DFT results

ZrIn3 in I4/mmm, (114) surface by r2SCAN+rVV10 => work function 4.16 eV
NaYIn2Br6 in P21/c by DFT-r2SCAN => volume 33.1 Å³ per atom
hexagonal SrZnSi in P6_3/mmc, hexagonal by DFT-r2SCAN => computed band gap 0.00 eV
rhombohedral Eu2YO4Br in R-3m, rhombohedral by DFT-r2SCAN => volume 17.2 Å³ per atom
SnS, doped with 10^19.9 cm⁻³ Na, grown at 700 °C with anion share 1 and 10^−2.5 bar of hydrogen, annealed at 275 °C by our DFT code (r2SCAN) (remark: hydrogen from H2 or its compound with the anion, whichever gives it the lower chemical potential; in holes, at the solubility limit) => log10 of the doping limit per cm³ 20.74
tetragonal SrCa2Si2O7 in I4/mmm, tetragonal by DFT-r2SCAN => hole self-trapping energy 0.41 eV, depth of the self-trapped hole's level 1.47 eV
orthorhombic TcAlGe in Fdd2, orthorhombic by DFT-r2SCAN => computed least direct gap 0.93 eV
+1% strained Si(111) with a mixed 2:1 F/CCH termination by VASP (PBE) => grafting energy -0.616 eV per site, ionisation potential 5.04 eV, electron affinity 4.54 eV
GaP with an AlP content of 8% and beryllium doping of 10^18.25 cm⁻³, for a growth temperature of 850 °C and an anion share of 0.5 by HSE (33% exact exchange) defect energies in mass action => log10 of the holes per cm³ 18.13, log10 of the compensating charge per cm³ 14.82, supersaturation -0.304 eV
orthorhombic LiCu3SiS4 in Pnma, orthorhombic, P atom occupying a S lattice site (PS) by the study of a defect (r2SCAN+rVV10, against HSE06's band edges) => defect's formation energy in mid-gap, under the growth that favours it 0.29 eV
orthorhombic TaSBr in Imm2, orthorhombic by DFT-PBEsol => density 7.50 g/cm³, states at Fermi level 0.12 per eV per atom
GeF2I2 by VASP (PBE-MBD) => lattice energy 51.6 kJ/mol
(10-11) rhombohedral Ca2Pd3Ga surface in R-3m, rhombohedral, same orientation, cut at a different position by DFT-r2SCAN => surface energy 1.10 J/m²
Si: silicon with 1 Pt and 3 H added, in charge state +1, structure 6f0e5d by our DFT code (PBEsol) => energy from the start 0.22 eV
(010) orthorhombic Pt5In12 surface in Cmmm, orthorhombic by DFT-PBE => surface energy 0.39 J/m²
rhombohedral V3ReRu4Ge2 in R-3m, rhombohedral by DFT-r2SCAN => largest atomic moment 1.00 μB, magnetisation 0.00 T, size of the spin polarisation at Fermi level 0.0 %, lead of parallel spins over the best other order -12 meV per magnetic atom
LiBiCdCl6 in R3 by r2SCAN+rVV10 => formation energy -1.48 eV per atom
monoclinic K2Cu9S6 in Pm, monoclinic by DFT-r2SCAN => volume 17.0 Å³ per atom
SnSe, doped with 10^18.25 cm⁻³ Na, grown at 320 °C with anion share 1 by HSE (33% exact exchange) defect energies in mass action => log10 of the holes per cm³ 18.34, log10 of the compensating charge per cm³ 12.02, supersaturation -0.135 eV
monoclinic NaLaS2 in P2/m, monoclinic by DFT-r2SCAN => magnetic moment 0.00 μB per atom
MnV2O7 in C2 by r2SCAN+U => formation energy -2.13 eV per atom
C impurity in the Ge(001) surface at Br chemical potential Δμ = −0.05 eV by DFT-r2SCAN => surface energy 0.273 J/m², clearing potential -0.854 eV, distance to a phase boundary 0.76 eV, segregation energy -0.277 eV
Np3Sn5Si2 in Cmmm by DFT-r2SCAN => magnetic moment 0.00 μB per atom
cubic ZrW in Pm-3m, cubic by r2SCAN+rVV10 => volume 18.6 Å³ per atom
sample of GaSe grown at 900 °C (anion share 1) with 10^17.6 Zn and 10^20.5 Te dopant atoms per cubic centimeter by VASP (PBEsol with hybrid band edges) => log10 of the holes per cm³ 15.45, supersaturation -0.208 eV
SiC: 4H-SiC with 2 Al and 3 C added, and 2 Si removed, in charge state −1, structure 5e2050 by DFT-r2SCAN => energy from the start -0.46 eV
orthorhombic ZnBeTe2 in Pmn2_1, orthorhombic by r2SCAN+rVV10 => volume 25.1 Å³ per atom
tetragonal BaLuPt in P4/nmm, tetragonal by DFT-r2SCAN => formation energy -0.86 eV per atom
BP with 15% BAs, doped with 10^17.3 cm⁻³ Be, grown at 900 °C with anion share 0.1 and 10^−1 bar of hydrogen, annealed at 700 °C by VASP (PBEsol with hybrid band edges) => log10 of the holes per cm³ 17.20, supersaturation -0.571 eV
orthorhombic CaRhSi in Pnma, orthorhombic by DFT-r2SCAN => volume 17.9 Å³ per atom
rhombohedral HoOF by DFT-r2SCAN (remark: 4f moments left out) => magnetic moment 0.00 μB per atom
triclinic Er4Cu(C2O4)2(HPO3)4(OH)·7H2O in P1, triclinic by DFT-r2SCAN => volume 10.3 Å³ per atom